rev-vdW-DF2 gives an ordered monolayer of the amine C18H39N (R-NH2 → RNH2*, R = octadecyl) on clean AlN(10-10) surface (remark: this kind of calculation missed its lab check; at one density or more, protons moved, so the layer isn't quite the equation's product) a packing density with the lowest energy per molecule (out of 2.59, 3.24 and 4.32) of 2.59 molecules/nm². LAK on r2SCAN geometries gives an In atom (bonded to 6 O; 3.62 Å from the defect) at an O vacancy (charge +2; the missing O was bonded to 2 In and 2 Zn; nearest metals Zn at 2.1 Å, In at 2.3 Å, Zn at 2.5 Å, In at 3.0 Å and In at 3.6 Å) in In-Zn-O in the amorphous phase (In:Zn at. ratio 1:1) (remark: such values missed their lab check, which had only other elements; a learned potential made the glass; includes a lasting rearrangement of the glass) a quadrupole coupling C_Q of ¹¹⁵In of 216 MHz. DFT (PBEsol) gives the band of the Hf-Cl stretch of Cl bonded to Hf (mixed with the Hf-N stretch of NH2 bonded to Hf and Si; one mode per cell) at the reacting site after the step N-H* + HfCl4 → N-HfCl3* + HCl on amorphous Si3N4 at surface coverages of 4.3 nm⁻² for NH2 and 4.3 nm⁻² for NH (cell area 1.2 nm²) (remark: not checked against measurements; one small patch, and a learned potential made the glass; the product may have lower forms; less sure, as it couples to atoms that were held) an infrared intensity (per cell, field normal to the surface) of 26 km/mol. LC-ωPBE-D3(BJ)/SMD//B3LYP-D4 predicts that neutral aqueous hydrolysis of Zn(OH)(H2O)2–TeH (a cluster mimicking ZnTe) at the Zn–Te bond (hydrolytic cleavage in neat water with 3 additional explicit waters) (remark: this method missed its lab check; includes the metal's uptake of water; the metal may hold too few waters) has a Gibbs energy of the reactant complex relative to the separated reactants (25 °C) of -5.6 kJ/mol and a Gibbs energy of the product complex relative to the separated reactants (25 °C) of 39.3 kJ/mol. r2SCAN with half a core hole predicts that an O atom (neighbours Ga at 1.91 Å (which has 5 O), Ga at 1.92 Å (6 O), Ga at 1.96 Å (6 O)) in amorphous phase of In-Ga-Zn-O with 2:3:1 cation stoichiometry (pristine, quenched model 4, 1 eV broadening, energies calibrated against the measured ZnO peak) (remark: not checked against measurements; a learned potential made the glass) has a peak cross-section of the O K-edge absorption (1st of 3 peaks) of 1.09 Mb, a peak cross-section of the O K-edge absorption (2nd of 3 peaks) of 1.22 Mb and a peak cross-section of the O K-edge absorption (3rd of 3 peaks) of 1.16 Mb. rev-vdW-DF2 gives an ordered monolayer of the thiol C11H25NS (R-SH → RS* + ½ H2, R = 11-aminoundecyl) on bare Cu(100) (5.26 molecules per nm², 2 per cell) (remark: this kind of calculation missed its lab check; without the metal adatoms that real thiolates bind; such tilts were far too large) a mean tilt of the tails from the surface normal of 29 degrees. r2SCAN+rVV10//rev-vdW-DF2 predicts that the bond-breaking step CH3CNCH2* → CH3C* + CH2N* on the Al/Cu-terminated (101) slab of θ-CuAl2 (remark: not checked against measurements) has a reaction energy (each species adsorbed separately) of 0.34 eV. DFT (PBEsol) predicts that the band of the symmetric N-H stretch of NH2 bonded to Hf and Si (one mode per cell) at the reacting site after the step N-H* + Hf(NEtMe)4 → N-Hf(NEtMe)3* + HNEtMe on Si(100)-(2×1):H,NH2 (one of each per dimer, NH2 at the same end of every dimer in a row) (cell area 1.2 nm²) (remark: the product may have lower forms) has a harmonic wavenumber of 3304 cm-1.